r2SCAN meta-GGA predicts that orthorhombic Mo2 Ni1 Ru1 Si2 [Ima2] has a crystal density of 7.420 g cm⁻³, a ⟨d_NN⟩ of 2.418 angstrom, a unit-cell edge length a of 8.029 angstrom, a cell parameter along the b axis of 8.028 angstrom and a cell parameter along the c axis of 11.33 angstrom.